HSE06 (partly with r²SCAN force constants) + T-matrix and Boltzmann transport gives a Co-for-C substitution in 3C-SiC (space group F4̄3m) (1×10²⁰ cm⁻³ defects in the +1 charge state, Co displaced on relaxation into an interstitial–vacancy-like pair, without phonon–carrier scattering) (remark: the same calculation in r2SCAN missed its lab check on dopants that give free carriers; from a small supercell, whose images affect the defect strongly; rough, as a distortion around the defect is nearly unstable) a mean phonon-defect scattering rate from the mass change alone (2 THz) of 0.20 ns⁻¹, a mean phonon-defect scattering rate from the mass change alone (3 THz) of 1.3 ns⁻¹, a mean phonon-defect scattering rate from the mass change alone (4 THz) of 5.5 ns⁻¹, a mean phonon-defect scattering rate from the mass change alone (6 THz) of 77 ns⁻¹, a mean phonon-defect scattering rate from the mass change alone (8 THz) of 120 ns⁻¹ and a mean phonon-defect scattering rate from the mass change alone (12 THz) of 48 ns⁻¹. optB88-vdW//r²SCAN+rVV10 predicts that a full inhibitor layer of isopropanol (bound by iPrOH → C3H7O* + ½ H2) on clean TiN(100) (in-plane cell area 1.78 nm², areal density of 5.0 molecules/nm²) (remark: r2SCAN+rVV10 missed its lab check on layers' densities and losses; its electronic state is in doubt) has a mean reaction energy per molecule of -1.55 eV and a reaction energy of putting back the most weakly held molecule of -1.41 eV. HSE06 (partly with r²SCAN force constants) + T-matrix and Boltzmann transport predicts that an interstitial C atom in periclase (MgO) (charge q = 0, 2S = 2, n_def = 1×10²⁰ cm⁻³, T = 300 K, BTE-RTA) (remark: the same calculation in r2SCAN missed its lab check; leaves out scattering by the defect's spin or reorientation) has a phonon frequency (below which 50% of the heat is carried) of 5.5 THz and a phonon mean free path (below which 50% of the heat is carried) of 35 nm. B2GP-PLYP-D3(BJ)//ωB97X-D3(BJ) gives the gas-phase ion-pair formation e⁻ + InMe2(OAc) → InMe(OAc)⁺ + CH3⁻ + e⁻ (remark: not checked against measurements) a thermochemical threshold energy at 0 K of 9.24 eV. DFT (LDA) gives polar orthorhombic (Pca21) HfO2 with Ce on 6.25% of the cation sites ((111) film at -1% biaxial strain, one quasi-random Hf30Ce2O64 cell, lowest unconstrained path found for polarization reversal in 32 formula units) (remark: not checked against measurements) a switching barrier of 44.1 meV per formula unit. r²SCAN-D4//PBE0-D3(BJ) gives the gas-phase reaction [Al(SH)3]2 → 2 Al(SH)3 (remark: not checked against measurements) a dissociation enthalpy at 298 K of 140.6 kJ/mol. CCSD(T)//ωB97X-D3(BJ) predicts that the gas-phase dissociative ionization e⁻ + ZnEt(SH) → ZnEt + SH⁺ + 2 e⁻ (remark: not checked against measurements) has a thermochemical threshold energy at 0 K of 14.07 eV. LAK on r²SCAN geometries predicts that an In atom (neighbours O at 2.07, 2.12, 2.23 and 2.31 Å; H at 1.83 Å; nearest metal Zn at 3.17 Å; 1.83 Å from the defect) at an O vacancy holding one H (charge +1; as H on metal; the missing O was bonded to 3 In; nearest metals In at 2.1 Å, In at 2.1 Å, In at 2.6 Å, In at 3.3 Å and Zn at 3.5 Å) in a-In–Ga–Zn–O with cation ratio In:Ga:Zn = 2:1:2 (remark: such values missed their lab check, which had only other elements; a learned potential made the glass) has a quadrupole coupling C_Q of ¹¹⁵In of 221 MHz and a field-gradient asymmetry η of 0.77. hybrid DFT (HSE06) predicts that a Si dangling bond (backed by two C and one N) with added H near the interface of nitrided SiO2 on 4H-SiC(11-20) (0.7 Å into the 4H-SiC from interface 1) (remark: one site in one model; shallow levels aren't counted; a lower structure may be missing) has a stable charge across the gap of 4H-SiC of 0.00 e. hybrid DFT (HSE06) gives an O vacancy with 2 added H near the a-SiO₂/a-InGaZnO₄ interface (model 2) (a-SiO₂ side of interface 2, d = 1.8 Å) (remark: one site in one model; this method missed its lab check) an isotropic H-1 hyperfine coupling of the atom with the most spin (charge state +1) of 556.9 MHz. binary-encounter-Bethe (BEB) theory on Hartree-Fock orbitals with an ωB97M-V threshold predicts that gaseous CrO(OH) (name: hydroxooxochromium) (remark: not checked against measurements; its ionization threshold is unsure; Hartree-Fock's electronic state may differ from DFT's) has a total electron-impact ionization cross section at 10 eV of 0.0489 Å², a total electron-impact ionization cross section at 12 eV of 0.152 Å², a total electron-impact ionization cross section at 15 eV of 0.546 Å², a total electron-impact ionization cross section at 20 eV of 1.70 Å², a total electron-impact ionization cross section at 30 eV of 3.52 Å² and a total electron-impact ionization cross section at 50 eV of 5.29 Å². HSE06 on r²SCAN geometries gives an O atom (neighbours Zn at 1.94 Å (which has 3 O), Zn at 2.01 Å (5 O), Zn at 2.01 Å (4 O), Zn at 2.06 Å (4 O); 2.79 Å from the defect) at an O vacancy (charge +1; the missing O was bonded to 4 Zn; nearest metals Zn at 1.8 Å, Zn at 1.9 Å, Zn at 2.4 Å, Zn at 3.0 Å and Zn at 3.1 Å) in a-Ga-Zn-O (cation ratio Ga:Zn = 1:5) (remark: a learned potential made the glass; this form is never the stable one in HSE06) a net s spin on the atom (in its PAW sphere) of 0.005 electrons and a net p spin on the atom (in its PAW sphere) of 0.043 electrons. LAK with a full core hole on r²SCAN geometries predicts that an O atom (neighbours Ga at 1.86 Å (which has 4 O), In at 2.09 Å (5 O), In at 2.14 Å (6 O)) in InGaZnO₄ in the amorphous phase (non-defective cell, melt-quench realization 8, spectrum broadened by 1 eV, photon energies calibrated using the experimental ZnO peak) (remark: not checked against measurements; a learned potential made the glass) has a peak cross-section of the O K-edge absorption (1st of 4 peaks) of 0.75 Mb, a peak cross-section of the O K-edge absorption (2nd of 4 peaks) of 1.10 Mb, a peak cross-section of the O K-edge absorption (3rd of 4 peaks) of 0.53 Mb and a peak cross-section of the O K-edge absorption (4th of 4 peaks) of 0.38 Mb. HSE06 on r²SCAN geometries gives an In atom (neighbours O at 2.15, 2.20, 2.23, 2.31, 2.31 and 2.42 Å; nearest metal Zn at 2.99 Å; 2.22 Å from the defect) at an O vacancy (charge +1; the missing O was bonded to 1 In and 3 Zn; nearest metals Zn at 1.9 Å, Zn at 2.0 Å, Zn at 2.1 Å, In at 2.2 Å and Zn at 3.1 Å) in amorphous In-Zn oxide (In:Zn = 1:3) (remark: not checked against measurements; a learned potential made the glass; it may ionize in a larger cell; this method's Ga and In couplings were 30 to 70% too small in two measured radicals; the isotropic part lacks core polarization; this form is never the stable one in HSE06) an isotropic ¹¹⁵In hyperfine coupling of 363 MHz, a principal ¹¹⁵In hyperfine value (smallest in size) of 345 MHz, a principal ¹¹⁵In hyperfine value (middle in size) of 345 MHz and a principal ¹¹⁵In hyperfine value (largest in size) of 400 MHz. transition-state theory on CCSD(T)//PBE0-D3(BJ) predicts that the gas-phase reaction MoHBr4 → MoBr3 + HBr (remark: not checked against measurements; the program warned about an electronic state; the products need a change of spin) has a log10 of the high-pressure rate constant in s⁻¹ (200 °C) of 1.1, a log10 of the high-pressure rate constant in s⁻¹ (300 °C) of 3.4 and a log10 of the high-pressure rate constant in s⁻¹ (400 °C) of 5.0. PBEsol ΔSCF on r²SCAN+rVV10 geometries predicts that a C atom (bonded to O and 2 C) of intact adsorbed acetone on Ru(0001), with a quarter layer of O in hcp hollows (2×2) (coverage 0.99 per nm²) (remark: not checked against measurements) has a core-level C 1s binding-energy shift (relative to C bonded to O and 2 C in gaseous acetone, after adding the adsorbate-free surface's work function) of -2.50 eV. DFT (r2SCAN) gives an O atom (bonded to 1 In and 2 Ga; 2.72 Å from the defect) at interstitial H (charge +1; as a hydroxyl; nearest metals Ga at 2.4 Å, In at 2.7 Å, Ga at 3.0 Å, Ga at 3.0 Å and In at 3.1 Å) in a-In-Ga-O (cation ratio In:Ga = 1:1) (remark: not checked against measurements; a learned potential made the glass; without the cell's charged background, about 0.2 eV higher per unit of positive charge; with the core hole its sign may differ) an initial-state O 1s binding-energy shift (relative to its element's mean in the defect-free film) of 0.70 eV and an initial-state O 1s binding-energy shift (relative to the same atom without the defect) of 0.25 eV. scalar-relativistic r²SCAN predicts that an isolated Zn⁰–Re⁰ atom pair (different orbitals for different spins, lowest state found) has an expectation value of S² (2.4 Å apart) of 8.86 and an expectation value of S² (2.6 Å apart) of 8.80. HISS predicts that interstitial H near the interface of Si3N4 on Si(001) (2.1 Å into the Si from interface 1, bonded to 1 Si at charge +1, bonded to 1 Si at charge -1) (remark: one site in one model; one charge is only metastable; the same calculation in HSE06 missed its lab check) has a transition level above valence band of Si (0/-1) of 1.62 eV. RPBE + harmonic transition-state theory on rescaled rev-vdW-DF2 geometries and vibrations predicts that inward transport of atomic oxygen at the silicon-terminated (111) facet of TiSi₂ in the C54 structure (axes a < b < c, 1.5 O atoms/nm², from its most stable site on the surface to that up to 2.15 Å deep) (remark: not checked against measurements; the clean surface is partly reconstructed) has a log10 of the rate constant in s⁻¹ (200 °C) of -9.2, a log10 of the rate constant in s⁻¹ (300 °C) of -5.4 and a log10 of the rate constant in s⁻¹ (400 °C) of -2.7. transition-state theory on r²SCAN+rVV10 with RPBE's prefactor gives a single Ru adatom at an A step (with a square microfacet) of fcc Co(111) (remark: this method missed its lab check on barriers) a rate per path of descending the step by a hop (25 °C) of 9e-10 s⁻¹, a rate per path of descending the step by a hop (100 °C) of 1.7e-05 s⁻¹, a rate per path of descending the step by a hop (250 °C) of 1.3 s⁻¹ and a rate per path of descending the step by a hop (400 °C) of 670 s⁻¹. ωB97M(2)//PBE0-D3(BJ) gives the gas-phase reaction AuMe(NH3) → AuMe + NH3 (remark: this method missed its lab check) a bond dissociation enthalpy at 298 K of 128.4 kJ/mol. ωB97X-D3(BJ) gives gaseous CH2FCF3 (name: 1,1,1,2-tetrafluoroethane) a shortest C-F bond length of 1.339 Å, a longest C-F bond length of 1.373 Å, a C-H bond length of 1.092 Å and a C-C distance of 1.520 Å. PBEsol ΔSCF on r²SCAN+rVV10 geometries predicts that an F atom (bonded to C, and to Hf of the surface; one of 2 alike) of intact adsorbed octafluorocyclobutane on hydroxylated monoclinic HfO₂(1̄11) surface (2.3 terminal OH/nm², 2.3 bridging OH/nm²) (coverage 0.76 × 10¹⁴ cm⁻²) (remark: its lab check passed, but had no case like this) has a core-level F 1s binding energy (from the vacuum level of the adsorbate-free surface, calibrated to one measured line) of 693.93 eV.